Calculations on a Hg atom occupying a Mg lattice site in B1 magnesium oxide (charge +1, spin 1/2, about D4h symmetry, nucleus: Mg with 6 O at 2.05 to 2.10 Å, 4.26 Å from the atom with the most spin, mean of 4 alike) with DFT-HSE06 (remark: the isotropic part lacks core polarization) yield a ²⁵Mg Fermi contact term a_iso of -0.77 MHz and an axial component b of the ²⁵Mg hyperfine tensor (A_∥ = A_iso + 2b) of -0.47 MHz.

With DFT-HSE06, we obtain for the complex formed by a substitutional Mg atom and an interstitial H atom in diamond (carbon) (charge 0, spin 1/2, about Cs symmetry, nucleus: Mg with 1 H at 1.56 Å and 10 C at 1.80 to 2.49 Å, part of the defect, 1.8 Å from the atom with the most spin) (remark: the isotropic part lacks core polarization) a ²⁵Mg Fermi contact term a_iso of 15.6 MHz and an axial component b of the ²⁵Mg hyperfine tensor (A_∥ = A_iso + 2b) of -7.45 MHz.

Calculations on the complex formed by a Mg atom occupying an Al lattice site and a Mg atom occupying an Al lattice site in alpha-alumina (charge +1, spin 3/2, about C1 symmetry, nucleus: Mg with 6 O at 1.90 to 2.28 Å, part of the defect, 2.01 Å from the atom with the most spin) with PBEsol on HSE06 geometries (remark: the ground state is unsure; the isotropic part lacks core polarization) yield a ²⁵Mg Fermi contact term a_iso of 1.10 MHz and an axial component b of the ²⁵Mg hyperfine tensor (A_∥ = A_iso + 2b) of 0.10 MHz.

With DFT-HSE06, we obtain for the complex formed by a Mg atom occupying a Zn lattice site and a W atom occupying an In lattice site in IGZO (P2/m) (Ga and Zn ordered in rows, charge +1, spin 1, on the In site with 6 O at a mean 2.19 Å, about C1 symmetry, nucleus: Mg with 5 O at 1.96 to 2.21 Å, part of the defect, 3.57 Å from the atom with the most spin) (remark: sensitive to the k-mesh; the isotropic part lacks core polarization) a ²⁵Mg Fermi contact term a_iso of -0.46 MHz and an axial component b of the ²⁵Mg hyperfine tensor (A_∥ = A_iso + 2b) of -0.11 MHz.

Calculations on Mg on Si's site next to N on C's site in 4H-SiC (P63mc) (4H polytype, charge +1, spin 1, on the hexagonal site of C and the quasi-cubic site of Si, about Cs symmetry, nucleus: Mg with 1 N at 2.04 Å and 3 C at 2.13 to 2.14 Å, part of the defect, 2.13 Å from the atom with the most spin) with PBEsol on HSE06 geometries (remark: the isotropic part lacks core polarization) yield a ²⁵Mg Fermi contact term a_iso of 2.93 MHz and an axial component b of the ²⁵Mg hyperfine tensor (A_∥ = A_iso + 2b) of 1.21 MHz.

Calculations on Mg on Si's site next to Si on N's site in beta-Si3N4 (P63/m) (charge 0, spin 1/2, on the N site with 3 Si at a mean 1.73 Å, about Cs symmetry, nucleus: Mg with 3 N at 2.12 to 2.18 Å and 1 Si at 2.45 Å, part of the defect, 2.53 Å from the atom with the most spin) with r2SCAN on HSE06 geometries (remark: the isotropic part lacks core polarization) yield a ²⁵Mg Fermi contact term a_iso of 0.92 MHz and an axial component b of the ²⁵Mg hyperfine tensor (A_∥ = A_iso + 2b) of -3.47 MHz.

Calculations on the complex formed by a B-on-N antisite defect and a Mg atom occupying a B lattice site in h-boron nitride (at the measured lattice, charge 0, spin 1/2, about C1 symmetry, nucleus: Mg with 3 N at 1.92 to 2.15 Å, part of the defect, 2.28 Å from the atom with the most spin) with DFT-HSE06 (remark: the isotropic part lacks core polarization) yield a ²⁵Mg Fermi contact term a_iso of -18.4 MHz and an axial component b of the ²⁵Mg hyperfine tensor (A_∥ = A_iso + 2b) of -1.85 MHz.

Calculations on the complex formed by a Mg atom occupying a Hf lattice site and a W atom occupying a Hf lattice site in m-hafnium oxide (charge -1, spin 1/2, about C1 symmetry, nucleus: Mg with 7 O at 2.04 to 2.46 Å, part of the defect, 3.19 Å from the atom with the most spin) with r2SCAN on HSE06 geometries (remark: the isotropic part lacks core polarization) yield a ²⁵Mg Fermi contact term a_iso of -1.71 MHz and an axial component b of the ²⁵Mg hyperfine tensor (A_∥ = A_iso + 2b) of -0.18 MHz.